Simulation summary

Task: estimate the r²SCAN+rVV10 result for a freestanding (100)-oriented nonpolar Pbcn Hf0.5Zr0.5O2 thin film with a thickness of 6 cation layers (indices based on a 4.9 × 5.7 × 5.2 Å unit cell, layered Hf/Zr ordering, bare surfaces) (remark: not checked against measurements).
Answer: effective co-ordination number of cation layer 1, counting inwards from each face and averaging the two 4.7, effective co-ordination number of cation layer 2, counting inwards from each face and averaging the two 5.9 and effective co-ordination number of cation layer 3, counting inwards from each face and averaging the two 5.9

Task: estimate the r²SCAN+rVV10 result for a free-standing (111) slab of cubic (Fm-3m) HfO2 with 2 cation layers (pristine surface) (remark: not checked against measurements).
Answer: effective co-ordination number of cation layer 1, counting inwards from each face and averaging the two 6.9